BI₃ (P6₃/m, hexagonal)
functional: HSE06+D3
remark: doubtful: two programs disagree under rev-vdW-DF2
average electron effective mass: 1.99 mₑ

Mn2FeCo (Amm2), -0.5% biaxial strain in the (001) plane
functional: DFT (r2SCAN)
mean atomic volume: 10 Å^3/atom

RbAuTeSe₂ (C2/c, monoclinic), on the lattice of CsAuTeSe2
functional: DFT (PBEsol)
Debye temperature from elastic wave velocities: 110.5 K

Mg₂LaTaO₆ (R-3, rhombohedral)
functional: SevenNet-l3i5 (machine-learned potential)
C44: 62.67 GPa
Poisson's ratio (Hill): 0.289
polycrystalline longitudinal sound velocity: 6.289 km/s
polycrystalline transverse sound velocity: 3.426 km/s
Debye temperature from elastic wave velocities: 482.1 K